DFT results

## V2MoCrN4 (space group P-6m2)
DFT-PBEsol results
mean density of states in a window of roughly ±0.2 eV centred on EF: 0.481 states/eV per atom
Hill shear modulus: 252.2 GPa
polycrystalline Young's modulus (Hill): 614.5 GPa
elastic modulus C11: 646.8 GPa
elastic modulus C12: 176.4 GPa
elastic modulus C13: 201.7 GPa

## NiAs-type NbS, -3% uniaxial deformation along [11̄00]
WC results
mean density of states in a window of roughly ±0.2 eV centred on EF: 0.652 states/eV per atom
average vF: 5.246 10⁵ m/s